DFT (PBEsol) run on Ba2SrTi3O9 (space group Pm) finished: formation enthalpy = -3.27 eV atom⁻¹
r2SCAN meta-GGA run on Ba3CaTe2Se2 (space group Ima2) finished: formation enthalpy = -2.17 eV atom⁻¹